First-principles data

Compound  Symmetry  System  Theory  Remark  Result
clean β-Ga₂O₃(010) surface  -  etch step (*F)(*O)2(*OH)GaF2 → the surface without it + GaF3(g) (GaF3 leaving; once the site has reacted with 3 HF), lateral cell size: 1.37 nm²  HSE06-D3(BJ)//r2SCAN+rVV10  not checked against measurements; other bonds change too; the surface is metastable, as it has a lower form  reaction energy E_rxn with the separated products as the final state 3.68 eV; desorption energy of the gas-phase product 2.94 eV
alpha-aluminum(III) oxide  R-3c, rhombohedral  O-site C neighboring Al-site Y, charge 0, spin 1, about C1 symmetry, nucleus: O with 4 Al at 1.85 to 1.99 Å, 2.63 Å from the atom with the most spin  DD-PBE0 on HSE06 geometries  -  isotropic ¹⁷O HFCC -11.3 MHz; A_dip(¹⁷O) (A∥ = A_iso + 2A_dip) -4.03 MHz; ¹⁷O CQ 2.57 MHz; spin-up minus spin-down electron count in the atom's Voronoi cell 0.046 electrons
m-zirconium(IV) oxide  -  Zr-site Nb, charge -1, spin 1, about C1 symmetry, nucleus: Zr with 7 O at 2.07 to 2.26 Å, 3.43 Å from the atom with the most spin  r2SCAN on HSE06 geometries  not checked against measurements  quadrupolar coupling constant of ⁹¹Zr -20.7 MHz
silicon carbodiimide nitride (Si₂CN₄)  Aea2, orthorhombic  Pd interstitial defect  r2SCAN with HSE06 band edges  a lower state may be missing; such peaks were too low in GaN  peak photon energy emitted if electron capture by the +1 charge state is radiative 2.17 eV
HfSiO4  I41/amd  Si on Hf's site next to Si on Hf's site, in its lowest form at each charge  hybrid DFT (HSE06)  the supercell may bias an open shell's anisotropy; not checked against measurements  thermodynamic transition level ε(+1/0) relative to the valence band maximum at a hydrostatic volumetric strain of -1.5% 0.558 eV; thermodynamic transition level ε(+1/0) relative to the valence band maximum at a hydrostatic volumetric strain of +1.5% 1.447 eV; ε(+1/0) − E_VBM at +2% biaxial (001) strain 1.264 eV; thermodynamic transition level (+1/0) relative to the valence band maximum, uniaxial stress along [100] giving -1% strain, energetically preferred orientation 0.742 eV; thermodynamic transition level (+1/0) relative to the valence band maximum, uniaxial stress along [100] giving +1% strain, energetically preferred orientation 0.936 eV
a-GaZnO (Ga:Zn = 5:1)  -  Ga atom (with a share of the trapped electrons; neighbours O at 1.92, 1.95 and 1.96 Å; nearest metal Zn at 2.43 Å; 3.13 Å from the defect) at interstitial H (charge -1; as a hydroxyl; nearest metals Ga at 2.3 Å, Ga at 2.4 Å, Ga at 2.6 Å, Zn at 2.7 Å and Ga at 3.1 Å)  LAK ΔSCF on r2SCAN geometries  not checked against measurements; a learned potential made the glass; metals trap two of the electrons; without the cell's charged background, about 0.2 eV higher per unit of positive charge  core-electron binding energy shift ΔCEBE of Ga 2p from the Ga mean in the defect-free film -0.55 eV
red copper oxide (Cu₂O)  Pn-3m, cubic  O-site N neighboring a H interstitial defect, charge 0, Cs symmetry, local vibrational mode: the highest of 5, mainly a stretch of N-H  DFT (r2SCAN)  the structure may be metastable in r2SCAN  mode kinetic energy fraction on the defect H 0.94; mode kinetic energy fraction on the defect N 0.07; vibration angle of the defect's H atom from a ⟨100⟩ direction 18 deg
the reaction 2 Ni(CH2CHCH2)2(g) + 3 SiH2Cl2(g) → Ni2Si(s) + 2 SiHCl3(g) + 4 CH3CHCH2(g)  -  -  rev-vdW-DF2  this method missed its lab check, putting depositions too far uphill  reaction energy (electronic) -5.19 eV; reaction Gibbs energy at 200 °C with all gaseous species at partial pressures of 1 bar -5.76 eV; reaction Gibbs energy at 300 °C with all gaseous species at partial pressures of 1 bar -5.94 eV; reaction Gibbs energy at 400 °C with all gaseous species at partial pressures of 1 bar -6.11 eV
SiO₂ film on the Si(110) substrate  -  Si atom (bonded to 4 Si at 2.34 to 2.37 Å; 3.8 Å from the defect's centre; 6.5 Å into the Si from the other interface) at a Si vacancy (charge 0; 8.6 Å into the Si from the interface) in a stack  PBEsol ΔSCF on HSE06 geometries  atoms' shifts narrowly missed their lab check; one small model of the interface; the frozen core made Si's shifts 12% too large in test molecules  ΔBE(Si 2p) vs. the interior mean of defect-free Si -0.09 eV; initial-state part of ΔEB(Si 2p) w.r.t. the mean EB of interior sites in the Si with the defect absent -0.04 eV; contribution of final-state effects to ΔEB(Si 2p), measured from the mean EB inside the Si without the defect -0.05 eV
F-43m CdTe host with lithium incorporated at 1.56% of the cadmium lattice positions (2.3×10²⁰ cm⁻³)  -  neutral dopants in a periodic supercell, lattice constants fixed at the undoped r2SCAN+rVV10 values, without SOC  DFT (r2SCAN)  the same calculation in HSE06 missed its lab check  calculated shift in bandgap energy from the undoped to the doped crystal (host-like band edges) 0.026 eV
amorphous In-Ga-Zn oxide (In:Ga:Zn = 2:1:2)  -  O atom (bonded to 2 In and 1 Ga; 2.74 Å from the defect) at an O vacancy with one H 3.5 Å away (charge -1; as H on metal; the missing O was bonded to 1 In, 1 Ga and 1 Zn; the metals nearest to the vacant site are Zn at 1.7 Å, In at 1.9 Å, In at 2.4 Å, Zn at 3.3 Å and In at 3.4 Å)  DFT (r2SCAN)  not checked against measurements; a learned potential made the glass; it may ionize in a larger cell; metals trap two of the electrons, and in HSE06 such forms are almost never as stable as charge +1; without the cell's charged background, about 0.2 eV higher per unit of positive charge; with the core hole its sign may differ  initial-state ΔBE(O 1s) vs. the O mean in the defect-free film -0.08 eV; O 1s binding energy shift in the initial-state approximation, relative to the same atom without the defect -0.06 eV
ZrCl₄ adsorbed on Cu(100) with 0.5 ML Cl in fourfold hollow sites, c(2×2)  -  intact molecule, surface coverage 0.99 nm^-2  r2SCAN+rVV10  not checked against measurements  adsorbate binding energy Eb (more negative = stronger binding) -0.46 eV